{"compound": "Al2Ni3As", "space_group": "R-3m", "method": "DFT (PBEsol)", "compression modulus [GPa]": 165}
{"compound": "TiNbPtAl3", "space_group": "Amm2", "method": "HSE06 hybrid DFT", "compression modulus [GPa]": 157}